Simulation summary

tetragonal Sr₂ZnMoO₆ / ensemble Monte Carlo (on r2SCAN's valleys corrected by HSE06) (remark: with imaginary phonons left out, with couplings borrowed from higher states) / electron vd (300 kV/cm): 0.35 10⁷ cm/s
Ruddlesden-Popper Ba2SnO4 (space group I4/mmm) / ensemble Monte Carlo (on r2SCAN's valleys corrected by HSE06) / electron vd (300 kV/cm): 1.23 10⁷ cm/s
MgZnO₂ (space group R3̄m), bands: hse06, direction: fastest, kelvin: 300, field: 300, length: 50 / ensemble Monte Carlo (on r2SCAN's valleys corrected by HSE06) / electron vd (300 kV/cm): 1.87 10⁷ cm/s / average energy per electron in an electric field of 300 kV/cm: 0.104 eV / average electron transit velocity for the first 50 nm traveled in a 300 kV/cm field: 1.79 10⁷ cm/s / longitudinal electron mobility (∥ E, Monte Carlo): 240 cm² V⁻¹ s⁻¹
BaSrInSbO6 (space group F-43m) / ensemble Monte Carlo (on r2SCAN's valleys corrected by HSE06) (remark: with imaginary phonons left out) / electron vd (300 kV/cm): 2.26 10⁷ cm/s